First-principles data

Task: estimate the HSE06 result for three-coordinated Si bonded to one Ge, one O and one Si near the interface of HfO2/SiO2 on Si0.5Ge0.5(001) biaxially strained to Si (0.7 Å into the Si0.5Ge0.5 from interface 1, the upper (001) face of Si0.5Ge0.5 against SiO2, total charge 0, reaction: Si• + NH3 → Si-NH2 + H) (remark: one path at one site in one model; the released atom ends up bonded, not free; not checked against measurements).
Answer: relative energy of the final state (zero: separated neutral dangling bond and NH3 gas molecule) -0.31 eV